First-principles data

amorphous form of InGaZnO4, O atom (bonded to 2 In, 1 Ga and 1 Zn; to 3 In and 1 Ga without the defect; 2.97 Å from the defect) at an O vacancy holding one H (charge +1; as H on metal; the missing O was bonded to 1 In, 2 Ga and 1 Zn; nearest metals Zn at 2.0 Å, Ga at 2.2 Å, In at 2.3 Å, Zn at 3.3 Å and Ga at 3.4 Å) by HSE06 on r2SCAN geometries (remark: such values missed their lab check; a learned potential made the glass; includes a lasting rearrangement of the glass) -> ¹⁷O C_Q -4.25 MHz